Computed values

crystal	system	theory	remark	nuclear quadrupole coupling constant C_Q of ¹⁷O [MHz]
InGaZnO4 in a low-density amorphous state at 5.53 g/cm³	O atom (bonded to 3 In and 1 Zn; 2.57 Å from the defect) at an O vacancy holding two H (charge 0; as two H on metals; the missing O was bonded to 4 In; nearest metals In at 2.1 Å, In at 2.3 Å, In at 2.3 Å, In at 2.5 Å and Zn at 3.5 Å)	HSE06 on r²SCAN geometries	such values missed their lab check; a learned potential made the glass; the structure isn't a minimum in HSE06	3.35